[r²SCAN] Ga12InZn6 in R-3m: states at the Fermi level per eV per atom of its element (Zn 3d) = 0.015, states at the Fermi level per eV per atom of its element (In 5s) = 0.11, states at the Fermi level per eV per atom of its element (In 5p) = 0.41, states at the Fermi level per eV per atom of its element (Ga 4s) = 0.092, states at the Fermi level per eV per atom of its element (Ga 4p) = 0.37
[r²SCAN] Au2CaGaZn in I-4m2: states at the Fermi level per eV per atom of its element (Ca 3d) = 0.49, states at the Fermi level per eV per atom of its element (Au 5d) = 0.092, states at the Fermi level per eV per atom of its element (Zn 3d) = 0.008, states at the Fermi level per eV per atom of its element (Ga 4s) = 0.079, states at the Fermi level per eV per atom of its element (Ga 4p) = 0.66
[r2SCAN+rVV10] La3InSb in Fmmm: states at the Fermi level per eV per atom of its element (La 5d) = 0.68, states at the Fermi level per eV per atom of its element (La 4f) = 0.069, states at the Fermi level per eV per atom of its element (In 5s) = 0.015, states at the Fermi level per eV per atom of its element (In 5p) = 0.19, states at the Fermi level per eV per atom of its element (Sb 5s) = 0.008, states at the Fermi level per eV per atom of its element (Sb 5p) = 0.056
[r2SCAN+rVV10] Au2Rb2Te4U in C2/m: states at the Fermi level per eV per atom of its element (Au 5d) = 0.025, states at the Fermi level per eV per atom of its element (U 6d) = 0.083, states at the Fermi level per eV per atom of its element (U 5f) = 1.77, states at the Fermi level per eV per atom of its element (Te 5s) = 0.003, states at the Fermi level per eV per atom of its element (Te 5p) = 0.11
[r²SCAN] Au5Zn6 in Immm: states at the Fermi level per eV per atom of its element (Au 5d) = 0.064, states at the Fermi level per eV per atom of its element (Zn 3d) = 0.005
[r2SCAN+rVV10] Cd2Eu5FSb5 in Cmcm: states at the Fermi level per eV per atom of its element (Eu 5d) = 0.089, states at the Fermi level per eV per atom of its element (Eu 4f) = 0.62, states at the Fermi level per eV per atom of its element (Cd 4d) = 0.004, states at the Fermi level per eV per atom of its element (Sb 5s) = 0.009, states at the Fermi level per eV per atom of its element (Sb 5p) = 0.13, states at the Fermi level per eV per atom of its element (F 2p) = 0.014
[r2SCAN+rVV10] Sb2SnTe4 in Cmcm: states at the Fermi level per eV per atom of its element (Sn 5s) = 0.00, states at the Fermi level per eV per atom of its element (Sn 5p) = 0.002, states at the Fermi level per eV per atom of its element (Sb 5s) = 0.002, states at the Fermi level per eV per atom of its element (Sb 5p) = 0.001, states at the Fermi level per eV per atom of its element (Te 5s) = 0.00, states at the Fermi level per eV per atom of its element (Te 5p) = 0.006
[r²SCAN] Sc4NiRh2Zn in R-3m: states at the Fermi level per eV per atom of its element (Sc 3d) = 0.48, states at the Fermi level per eV per atom of its element (Ni 3d) = 0.52, states at the Fermi level per eV per atom of its element (Rh 4d) = 0.37, states at the Fermi level per eV per atom of its element (Zn 3d) = 0.009
[r²SCAN] Bi2Hf6Mn in P-62m: states at the Fermi level per eV per atom of its element (Hf 5d) = 0.46, states at the Fermi level per eV per atom of its element (Mn 3d) = 0.42, states at the Fermi level per eV per atom of its element (Bi 6s) = 0.003, states at the Fermi level per eV per atom of its element (Bi 6p) = 0.040
[r²SCAN] CuGdZn2 in Cmcm: states at the Fermi level per eV per atom of its element (Gd 5d) = 0.97, states at the Fermi level per eV per atom of its element (Gd 4f) = 0.046, states at the Fermi level per eV per atom of its element (Cu 3d) = 0.070, states at the Fermi level per eV per atom of its element (Zn 3d) = 0.010
[r²SCAN] Nb5Sb in Cmmm: states at the Fermi level per eV per atom of its element (Nb 4d) = 0.82, states at the Fermi level per eV per atom of its element (Sb 5s) = 0.023, states at the Fermi level per eV per atom of its element (Sb 5p) = 0.11
[r²SCAN] HfIn2Pd8 in C2/m: states at the Fermi level per eV per atom of its element (Hf 5d) = 0.64, states at the Fermi level per eV per atom of its element (Pd 4d) = 0.27, states at the Fermi level per eV per atom of its element (In 5s) = 0.11, states at the Fermi level per eV per atom of its element (In 5p) = 0.40
[r²SCAN] FeZn8 in I4/mmm: states at the Fermi level per eV per atom of its element (Fe 3d) = 0.63, states at the Fermi level per eV per atom of its element (Zn 3d) = 0.006
[r²SCAN] La2P4PdRh3 in P-4m2: states at the Fermi level per eV per atom of its element (La 5d) = 0.42, states at the Fermi level per eV per atom of its element (La 4f) = 0.084, states at the Fermi level per eV per atom of its element (Rh 4d) = 0.57, states at the Fermi level per eV per atom of its element (Pd 4d) = 0.46, states at the Fermi level per eV per atom of its element (P 3p) = 0.30
[r²SCAN] IrMgRh6 in Fm-3m: states at the Fermi level per eV per atom of its element (Rh 4d) = 0.97, states at the Fermi level per eV per atom of its element (Ir 5d) = 1.11
[r²SCAN] CaGe2Pd2 in P4/nmm: states at the Fermi level per eV per atom of its element (Ca 3d) = 0.36, states at the Fermi level per eV per atom of its element (Pd 4d) = 0.29, states at the Fermi level per eV per atom of its element (Ge 4s) = 0.060, states at the Fermi level per eV per atom of its element (Ge 4p) = 0.50